{"compound": "ordered Ga0.25Al0.75P", "space_group": "P-43m", "system": "copper atom occupying an aluminum lattice site (Cu_Al), chemically ordered alloy", "method": "r2SCAN", "remark": "this charge state isn't settled", "distance from the Cu atom to its nearest neighbour, P (charge 0) [Å]": 2.29, "displacement of the Cu atom from the lattice site (charge 0) [Å]": 0.07}